Calculated properties

interstitial H in non-crystalline In-Ge oxide of metal ratio In:Ge = 5:1, 155-atom sample no. 5, Fermi level at the conduction band minimum, against ½H2 | HSE06 (relaxed in HSE06) (remark: a learned potential made the glass; not checked against measurements) | E_f at the most stable site (q = +1) -1.41 eV | minimum formation energy across sites in the -1 charge state, excluding non-hydride configurations at -1 0.85 eV
4H-SiC in P6₃mc, #186, Au interstitial (Auᵢ), 4H polytype, charge 0, spin 1/2, about C1 symmetry, nucleus: Si with 2 C at 1.79 to 1.83 Å, 1 Au at 2.15 Å and 2 Si at 2.45 to 2.49 Å, with the most spin | PBEsol on HSE06 geometries (remark: this charge is never the stable one) | N↑ − N↓ in the atom's Voronoi cell 0.311 electrons
α-Al₂O₃, Mg–H complex (Mg_Al–Hᵢ), net spin 1 μB at charge +1 and 0 μB at charge 0, in a metastable form at charge +1 | DFT-HSE06 (remark: one charge is never the lowest (negative U); from an extrapolated curve; such values missed their lab check) | reorganization energy in charge state +1, from the optimized geometry of charge state 0 1.24 eV | S (q = +1, from the q = 0 geometry) 21
wurtzite-phase ZnO(0001) ALD starting surface with 5.6 bridging hydroxyls (OH) per nm², reaction O-H* + In(NMe2)3 → O-In(NMe2)2* + HNMe2 (first ligand exchange), 1.08 nm² cell | HSE06-D3(BJ)//r2SCAN+rVV10 (remark: r2SCAN+rVV10 missed its lab check on barriers; a more strongly bound state lies off this path; the polar slab has an unscreened field) | activation barrier from the adsorbed state 0.47 eV | overall barrier height, largest energy difference between any state and a later, higher one, counting desorption 0.63 eV
HfO₂(001) (monoclinic, aminated, 3.8 bridging NH₂ + 3.8 bridging OH per nm²), C atom (bonded to 2 H, O and C) of intact adsorbed EtOH, coverage 0.95 per nm² | HSE06 ΔSCF on r2SCAN+rVV10 geometries (remark: not checked against measurements; the surface is metastable, as it has a lower form) | core-level C 1s binding-energy shift relative to C bonded to 2 H, O and C in gaseous EtOH -0.53 eV
biaxially strained GaAs(110) (−1.5% in plane, otherwise clean), reaction H* + H* → H2(g) (recombinative desorption) at two bonded surface atoms (Ga-H and As-H), 1.31 nm² cell | transition-state theory on r2SCAN+rVV10 (remark: this method missed its lab check on barriers; a higher saddle may lie on the way) | log10(k/s⁻¹) at 400 °C 3.5 | log10(k/s⁻¹) at 550 °C 5.2 | log10(k/s⁻¹) at 700 °C 6.5
Mo in Im3̄m, #229, sulfur atoms randomly occupying molybdenum lattice sites, 3.0 per 100 lattice sites | DFT-PBEsol | ρ 10.3 g/cc | volume dilatation referred to a perfect lattice of as many sites (uncertain by no less than 0.5 percentage points) -0.7 %
monoclinic ZrO₂ in P2₁/c, #14, substitutional Au on the Zr site (Au_Zr), charge +2, spin 1/2, about C1 symmetry, nucleus: O with 1 Au at 2.01 Å and 2 Zr at 2.18 to 2.26 Å, 2.64 Å from the atom with the most spin | PBEsol on HSE06 geometries | ¹⁷O isotropic hyperfine coupling constant -5.11 MHz | axial component of the ¹⁷O hyperfine tensor, (A∥ − A_iso)/2 -10.3 MHz | e²qQ/h for ¹⁷O -9.96 MHz | N↑ − N↓ in the atom's Voronoi cell 0.067 electrons